Formula & System & Method & Remark & Calculated E_gap (thin slab, incl. surface states, before reaction) [eV] & Vacuum-aligned HOMO level of the starting slab [eV] & Vacuum-referenced lowest unoccupied eigenvalue of the slab prior to the step [eV] \\
\hline
a-Si2N2O with coverages of 1.7 nm⁻² for NH2, 3.4 nm⁻² for OH and 3.4 nm⁻² for NH & etch step (*NH)(*O)SiF2 + HF(g) → (*NH)SiF3 + *OH (HF breaking the Si-O back bond; once the site has reacted with 1 HF), reactive Si, pre-reaction bond lengths F 1.58, F 1.60, O 1.62, N 1.68 Å, 1.62 Å bond broken, 1.18 nm² supercell & HSE06-D3(BJ)//r2SCAN+rVV10 & one patch of a glass that a learned potential made; one site of one small amorphous model; the surface is metastable, as it has a lower form & 5.13 & -6.18 & -1.05 \\